crystal & space group & method & mass density [g/cc] & average distance from each atom to its closest neighbor [Å] & unit cell dimension a [Å] & lattice parameter b [Å] & lattice parameter c [Å] & conventional unit cell angle β [°] & lab value \\
\hline
AlPt & C2/m & r²SCAN & 12.62 & 2.565 & 8.998 & 3.185 & 4.245 & 106.1 & AlPt (P213): density = 12.8 g/cm³ (X-ray) \\